r²SCAN+U gives LiFe₂F₆ in P321, #150 a heat of formation of -2.71 eV atom⁻¹. GGA-PBE predicts that Os₂VSi in Fm3̄m, #225 has a heat of formation of -0.33 eV atom⁻¹. HSEsol gives Cs₂SiS₃ in C2/m, #12 a heat of formation of -1.28 eV atom⁻¹. HSE06 hybrid DFT predicts that ideal beta-cristobalite GeO₂ in Fd3̄m, #227 has a heat of formation of -1.58 eV atom⁻¹. In experiments on GeO2 (amorphous), the formation enthalpy is -540 kJ/mol. r²SCAN+rVV10 gives BeSc₂CS₂ in R3m, #160 a heat of formation of -1.34 eV atom⁻¹. r²SCANh predicts that tetragonal LaOCl has a heat of formation of -3.55 eV atom⁻¹. In the lab, it shows a formation enthalpy of -243.8 kcal/mol (298 K). r²SCAN+U predicts that Mn₁₈VO₂₀ in P4̄2m, #111 has a heat of formation of -1.99 eV atom⁻¹. r2SCAN meta-GGA predicts that CrCoSb₂ in P3̄m1, #164 has a heat of formation of -0.10 eV atom⁻¹. r2SCAN meta-GGA predicts that Ti₄VOs₂Cu in P4/mmm, #123 (nonmagnetic calculation) has a heat of formation of -0.43 eV atom⁻¹. rev-vdW-DF2 gives WTeS in R3m, #160 a heat of formation of -0.39 eV atom⁻¹. r²SCAN+rVV10 predicts that Co₂Mn₂O₅(OH)₃ in Pm, #6 has a heat of formation of -1.54 eV atom⁻¹. r2SCAN meta-GGA gives Cs₂SrV₄O₁₂ in P4/mmm, #123 a heat of formation of -2.70 eV atom⁻¹. GGA-PBE gives NiRhAs in P4/nmm, #129 a heat of formation of -0.39 eV atom⁻¹. r²SCAN+U predicts that Li₄MnCrO₆ in C2, #5 has a heat of formation of -2.21 eV atom⁻¹. r²SCAN+U+rVV10 predicts that LaAcNiO₄ in I4mm, #107 has a heat of formation of -3.03 eV atom⁻¹. r²SCANh predicts that Sr₂BiFeO₆ in Fm3̄m, #225 has a heat of formation of -2.11 eV atom⁻¹.